formula & symmetry & theory & remark & result \\
\hline
Mn6FeCu & Pm-3 & DFT-PBEsol & doubtful & near-Fermi-level density of states (DOS, window half-width ≈ 0.2 eV) 1.282 states/eV per atom \\
Ga2AlPAs2 & I-4m2 & PET-OMAD-S+D3(BJ) (machine-learned potential) & - & incompressibility 76 GPa \\
SnHgZnTe3 & Cm & r²SCAN+rVV10 & doubtful: it includes the strain energy of another functional's geometry & heat of formation -0.19 eV/atom \\
CdZnSeTe & P3m1 & PET-OMat-S (machine-learned potential) & without LO-TO splitting & ω_max(Γ) 194 cm⁻¹ \\